Q: What does PBEsol give for RbNaZnS2 (C2/c, #15) (at the lattice parameters of CsNaZnS2)?
A: The static dielectric constant ε0 is 11.6.

Task: estimate the PBEsol result for SrAg2Ga (R-3m, #166) (+0.8% [1-100] uniaxial strain).
Answer: D(E) averaged from about 0.2 eV below to about 0.2 eV above EF 0.494 states/eV per atom, Fermi velocity averaged over the Fermi surface 6.817 10⁵ m/s, strain-induced change in total energy 0.380 meV atom⁻¹ and stress along the uniaxial loading direction (positive for tension) 0.686 GPa

Task: estimate the r2SCAN result for BaCdCu2P2 (P-3m1, #164).
Answer: volume 19.4 A^3/atom

Task: estimate the PBEsol result for Cr6AlSi (P4/mmm) (remark: doubtful).
Answer: volume 11.8 A^3/atom